At the r2SCAN level, a Ga atom (bonded to 4 O at 1.87 to 1.99 Å) in amorphous In-Ga oxide (In:Ga = 1:5) (defect-free, quenched sample 3) (remark: such values missed their lab check; a learned potential made the glass) shows a C_Q(⁷¹Ga) of 30.3 MHz and an EFG tensor asymmetry of 0.62.
At the RPBE//r²SCAN+rVV10 level, the reaction HF(g) → HF(surface, split or whole) on Si(111)-(2×2) adatom/rest-atom model + 5.9 HF/nm² (adsorbed on the bare surface) (1.53 nm² surface cell) (remark: r2SCAN+rVV10 missed its lab check on metals; a rebuilt layer, which a real surface needn't reach) shows a mean reaction energy between zero coverage and this coverage of -2.27 eV and a mean ΔE_rxn from 3.9 nm⁻² up to this coverage of -2.08 eV.
According to r2SCAN, the amorphous phase of In-Ga-Zn-O with 2:1:1 cation stoichiometry (defect-free) (remark: such values missed their lab check, which had only other elements; a learned potential made the glass) has a ¹¹⁵In ⟨abs(C_Q)⟩ (mean over 8 quenched cells) of 197 MHz, a lowest per-sample mean magnitude of the ¹¹⁵In nuclear quadrupole coupling constant C_Q across 8 quenched samples of 183 MHz, an average magnitude of the ¹¹⁵In quadrupole coupling constant C_Q, highest of 8 melt-quenched structures of 209 MHz and a sample-to-sample 1σ of the mean ¹¹⁵In quadrupolar coupling strength C_Q, 8 quenched samples of 9 MHz.
According to r²SCAN+rVV10, a single hafnium atom on the (100) face of aluminum has a shortest distance to an Al atom at the most stable adsorption site of 2.70 angstrom, a height h at the preferred adsorption site, above the top atom of the clean surface of 1.55 angstrom and an adatom local spin magnetic moment, magnitude, by Hirshfeld analysis at the energetically most favourable site of 0.00 μ_B.
At the PBEsol level, the In impurity on the (111) surface of Ir (Fm3̄m) (In adatom attached to the close-packed B-type step (triangular microfacet) of unreconstructed vicinal (332), terrace width 12.5 Å, one In per 8.1 Å of step) (remark: converged only to about 0.04 eV) shows a work function change relative to the clean surface of -0.21 eV.
At the DLPNO-CCSD(T)/CBS//B3LYP-D4 plus ωB97M-V/SMD solvation level, Si–N bond cleavage in the silicon nitride cluster model SiH(OH)₂-NHSiH₃ by HF with HCl in aqueous solution (associative mechanism, 3 additional explicit waters, preformed etchant complex at 1 mol/L) (remark: this method missed its lab check; ωB97M-V's Si-N barriers are far below those from measured etch rates) shows a Gibbs free energy barrier at 25 °C (largest rise from the reactants or any preceding minimum) of 25.0 kJ mol⁻¹ and a log10(k_Eyring/s⁻¹) per bond at 25 °C with 1 mol/L pre-associated etchant of 8.4.
According to harmonic transition-state theory on rev-vdW-DF2, TiCl₄* → TiCl₃* + Cl* on the Al-terminated Al₃Ti(110) surface with 3.6 CH₃CH(CH₂)CH₃/nm² preadsorbed (surface cell area 1.4 nm²) (remark: this method missed its lab check on clean surfaces' barriers; the layer rearranges into a higher form than its reference, and a lower one may exist; getting through the layer probably has a higher barrier; may be too fast, as any rise to the separated fragments isn't counted) has a log10 of the forward rate coefficient in s⁻¹ at 200 °C of 0.4, a log10 of the forward rate coefficient in s⁻¹ at 300 °C of 2.1, a log10 of the forward rate coefficient in s⁻¹ at 400 °C of 3.3 and a decadic logarithm of the reactive sticking coefficient at 300 °C in the absence of blocking by the layer of -8.7.
According to r²SCAN ΔSCF on HSE06 geometries, a Hf atom (bonded to 6 O at 2.06 to 2.23 Å; 1.9 Å from the defect's centre; 1.5 Å into the monoclinic HfO2 from the interface) at an O vacancy (charge +1; spin moment 1 μB; 0.7 Å into the monoclinic HfO2 from the interface) in a stack of monoclinic HfO₂(001) film on an amorphous SiO₂ substrate (remark: atoms' shifts narrowly missed their lab check; one small model of the interface; the mean of any spin-split line; includes a move of the unpaired electrons, which photoemission may not show; the frozen core made Hf's shifts 21% too large in test molecules) has a Hf 4f binding energy shift with respect to the average peak position within the monoclinic HfO₂ without the defect of 0.27 eV.
According to HSE06 ΔSCF on r²SCAN+rVV10 geometries, a Hf atom (bonded to 4 Cl, and to O of the surface) of intact adsorbed HfCl4 on hydroxylated wurtzite ZnO(0001), with 5.6 bridging OH per nm² (coverage 0.92 per nm²) (remark: not checked against measurements; the slab has an unscreened polarization field; a bond of the surface opens; less sure, as electrons probably drifted into a level that the hole pulls down; less sure for a transition metal in a compound) has a Hf 4f7/2 chemical shift referenced to the hafnium atom bonded to 4 Cl in the free HfCl₄ molecule of -4.09 eV.
At the HSE06 level, an N dangling bond (backed by three Ga) with added F near the interface of Si3N4 on the polar faces of GaN (1.1 Å into the GaN from interface 2, the N face, (000-1), of GaN against Si3N4) (remark: one site in one model; the site was built around H, so may be tight; a lower structure may be missing; the passivant doesn't stay bonded at the defect; the defect moves or rebonds away from this site; not checked against measurements) shows an energy released on binding a free F atom, with the defect in charge state -1 both before and after of 2.12 eV and an E_bind(F) (isolated-atom reference, exothermic positive, EF = E_CBM of GaN) of 3.38 eV.
According to HSE06-D3(BJ)//r²SCAN+rVV10, the etch step (*O)3SiF + HF(g) → (*O)2SiF2 + *OH (HF breaking the Si-O back bond; biaxially strained by +2%) on α-cristobalite SiO₂(101) slab terminated by 4.9 single Si–OH groups per nm² of surface (1.70 nm² surface cell) (remark: r2SCAN+rVV10 missed its lab check on barriers; a higher saddle may lie on the way) has an E_act (adsorbed reactants → TS) of 1.63 eV, an E(TS) − E(separated reactants) of 0.92 eV and an Ea,rev of 0.95 eV.
According to transition-state theory on HSE06//r²SCAN+rVV10 with r²SCAN+rVV10's prefactor, Pb/1T-HfS₂ monolayer (single adatom) (remark: the same calculation in r2SCAN+rVV10 missed its lab check on barriers; the program warned about an electronic state; may depend on the cell and k-mesh) has a surface-diffusion hop rate per path, lowest-barrier direction, 25 °C of 9.8e+06 s⁻¹, a surface-diffusion hop rate per path, lowest-barrier direction, 100 °C of 1.2e+08 s⁻¹, a surface-diffusion hop rate per path, lowest-barrier direction, 250 °C of 2.2e+09 s⁻¹ and a surface-diffusion hop rate per path, lowest-barrier direction, 400 °C of 1.1e+10 s⁻¹.
According to r2SCAN, an O atom (bonded to 3 In and 1 Ga at 1.86 to 2.32 Å) in amorphous phase of In-Ga-Zn-O with 2:3:1 cation stoichiometry (defect-free quenched configuration #8) (remark: such values missed their lab check; a learned potential made the glass) has an electric quadrupole coupling constant C_Q of the O-17 nucleus of 2.16 MHz and an EFG tensor asymmetry of 0.82.
According to r²SCAN+rVV10, w-ZnS:Ca with Ca at 25% of cation sites (stress-free, Zn₃₆Ca₁₂S₄₈ SQS supercell, one configuration, monodomain) (remark: not checked against measurements) has an effective piezoelectric coefficient d33,f of a clamped film along c of 8.73 pm/V.
According to HSE06 on r²SCAN geometries, a Ga atom (bonded to 5 O at 1.86 to 2.23 Å) in amorphous Ga-Zn-O with Ga:Zn = 1:1 (defect-free quenched configuration #4) (remark: such values missed their lab check; a learned potential made the glass) has a C_Q(⁷¹Ga) of -16.8 MHz.
According to RPBE//r²SCAN+rVV10, the reaction HCl(g) → Cl(surface) + 1/2 H2(g) on 4H-SiC(112̄0) with 11.2 Cl per nm² adsorbed onto the initially bare surface (1.07 nm² surface cell) (remark: r2SCAN+rVV10 missed its lab check on metals; a rebuilt layer, which a real surface needn't reach) has a mean reaction energy between zero coverage and this coverage of -0.67 eV.
At the rev-vdW-DF2 level, the reaction CH2CHCH* + O* → CH2CCH* + OH* on Rh(100) shows a C-H bond length in the transition state (breaking bond) of 1.34 angstrom, a length of the forming H-O bond in the transition state of 1.37 angstrom, a ν_imag of the transition state (magnitude, slab frozen) of 1458 cm^-1, a transition-state net Bader charge of the adsorbate of -0.90 e and a ΔZPE‡ (forward) of -0.11 eV.
At the BEEF-vdW on rev-vdW-DF2 geometries level, an ordered monolayer of the thiol C6HF5S (R-SH → RS* + H*, R = pentafluorophenyl, H* on a surface anion) on bare monoclinic WO3(001) (1.84 molecules per nm², 1 per cell) (remark: not checked against measurements; protons moved, so the layer isn't quite the equation's product) shows a monolayer formation energy per molecule from the uncoated substrate and the vapor (negative values favorable) of -0.59 eV.
At the PBEsol level, antipolar orthorhombic (Pbca) Hf0.5Zr0.5O2 with Ba on 6.25% of the cation sites and Nb on 12.5% of the cation sites (stress-free, one quasi-random Hf13Zr13Nb4Ba2O64 cell) (remark: not checked against measurements) shows a pseudocubic short-axis length of 5.037 angstrom, a pseudocubic lattice parameter bpc, with apc ≤ bpc ≤ cpc of 5.092 angstrom and a longest pseudocubic lattice parameter of 5.265 angstrom.
At the r2SCAN level, the Ni interstitial (Niᵢ) in monoclinic HfO₂ (P2₁/c) (total spin moment of 1 μB in the +1 charge state and 0 μB in the 0 charge state) (remark: a lower electronic state was found; such energies were too low in their lab check) shows an E_abs for electron photoemission to the conduction band from q = 0 (vertical) of 2.87 eV.
At the r2SCAN level, La_Hf in the TiN(111)/m-HfO₂(001)/TiN(111) stack (in m-HfO₂, 7.7 Å from the outermost atomic plane of the electrode at interface 2, coordinated by 7 O, 6.3×10¹³ cm⁻²) (remark: one site in one model; not checked against measurements) shows a defect formation energy at the Fermi energy of the electrode relative to double-hcp lanthanum and hcp hafnium of 0.56 eV.
According to ωB97M-V//ωB97X-D3(BJ), the gas-phase ion-pair formation e⁻ + BCl2(hmds) → BCl(hmds)⁺ + Cl⁻ + e⁻ (hmds: bis(trimethylsilyl)amido) (remark: not checked against measurements) has a 0 K thermochemical threshold energy of 6.68 eV.
According to HSE06, V_O with added H near the a-ZrO₂/a-Al₂O₃ interface (in the amorphous Al₂O₃, 1.9 Å away from interface 1) (remark: one site in one model; the passivant doesn't stay bonded at the defect; includes a wider rearrangement of the stack; this method missed its lab check) has a (+3/+1) charge transition level above the VBM of amorphous ZrO₂ of 3.59 eV.
At the ωB97X-D3(BJ) level, gaseous As(SMe)3⁺ (doublet, cation of: tris(methanethiolato)arsine) shows an E_ZPE of 3.242 eV.
According to HSE06 on r²SCAN geometries, an O atom (bonded to 2 In and 1 Ga; 1.66 Å from the defect) at interstitial H (charge -1; as a hydroxyl; nearest metals Ga at 2.3 Å, Zn at 2.6 Å, In at 2.7 Å, Ga at 2.8 Å and In at 2.8 Å) in amorphous phase of In-Ga-Zn-O with 3:1:2 cation stoichiometry (remark: such values missed their lab check; a learned potential made the glass; it may ionize in a larger cell; metals trap two of the electrons, and in HSE06 such forms are almost never as stable as charge +1) has an electric quadrupole coupling constant C_Q of the O-17 nucleus of 3.78 MHz.
At the r²SCAN+rVV10//rev-vdW-DF2 level, the conversion of the adsorbed copper complex Cu(dmap)2 into Cu(CH₃N(CH₃)CH₂CH(CH₂)O)(dmap)* + H* on Al-terminated θ-CuAl₂(001) bearing 2.7 C₂H₅ per nm² (1.83 nm² cell, dmap: 1-dimethylamino-2-propoxide) (remark: the same calculation in rev-vdW-DF2 missed its lab check on clean surfaces' barriers; the surface itself rearranges) shows an ETS relative to the gas-phase reactant of -3.55 eV and a transition-state energy relative to that on the clean surface, both referenced to the gas phase of -0.45 eV.
According to CCSD(T)//ωB97X-D3(BJ), the gas-phase oxidative addition RuCl2(CO)2 + HI → RuHCl2I(CO)2 (remark: the same calculation in ωB97M-V missed its lab check on activation energies; one step's saddle wasn't found in DFT; its basis overbinds saddles with such heavy atoms, so the barrier is probably too low) has an enthalpy of the singlet transition state for step 1 of 2 relative to the separated reactants at 298 K of 55.2 kJ mol⁻¹.
At the r²SCAN+rVV10 on rescaled rev-vdW-DF2 geometries level, Ag in place of one Si atom 0.3 Å below the Si-terminated C49-TiSi2(021) surface (axes a < c < b) (remark: the same calculation in rev-vdW-DF2 missed its lab check on pure metals; the real surface would probably be partly covered by its own adatoms) shows a substitutional energy of Ag at the Si site (μ_Ag and μ_Si from the pure solids) of 0.51 eV and a segregation energy relative to the equivalent site 5.1 Å below the surface (negative if this site is favored) of -0.90 eV.
According to r²SCAN+rVV10, hydroxylated monoclinic ZrO₂(001), with 7.5 bridging OH per nm², after replacing 1.9 OH per nm² by Cl (1.07 nm² surface cell) has a ΔE_vac vs. the unmodified surface (referenced to the potential deep in the slab) of 0.65 eV.
At the RPBE level, WC (P6̄m2) (structure type WC, compressive load ∥ [0001], other σij = 0) shows a compressive Cauchy stress at a compressive strain of 0.8% of 6.99 GPa, a compressive Cauchy stress at a compressive strain of 2% of 18.1 GPa, a compressive Cauchy stress at a compressive strain of 4% of 38.0 GPa, a compressive Cauchy stress at a compressive strain of 6% of 60.1 GPa, a compressive Cauchy stress at a compressive strain of 8% of 84.1 GPa and a compressive Cauchy stress at a compressive strain of 10% of 110.5 GPa.
According to r²SCAN with half a core hole, an O atom (of a hydroxyl; neighbours In at 2.12 Å (which has 5 O), In at 2.25 Å (6 O), In at 2.44 Å (6 O); H at 1.042 Å; 1.04 Å from the defect) at interstitial H (charge +1; as a hydroxyl; nearest metals In at 2.6 Å, In at 2.6 Å, In at 2.7 Å, In at 2.7 Å and In at 2.8 Å) in amorphous phase of In-Ga-Zn-O with 5:1:3 cation stoichiometry (spectral broadening 1 eV, measured ZnO peak used as the energy calibration standard) (remark: such values missed their lab check; a learned potential made the glass) has an E_onset (O K-edge, σ = 0.25 Mb) of 532.26 eV, a centre of gravity of the oxygen K-edge X-ray absorption spectrum over 528–548 eV of 540.07 eV, a photon energy of the 1st of 3 absorption maxima at the oxygen K edge of 533.6 eV, an absorption peak position E_peak at the O K edge (peak 2 of 3) of 537.5 eV and an O K-edge XANES peak position (peak 3 of 3) of 541.6 eV.
At the PBEsol level, wurtzite GaN with Zn on 8.33% of the cation sites and Si on 8.33% of the cation sites ((0001) film at +2% biaxial strain, one quasi-random Ga40Zn4Si4N48 cell, lowest unconstrained path found for polarization reversal in 48 formula units) (remark: not checked against measurements) shows a switching barrier Eb of 93.4 meV per formula unit.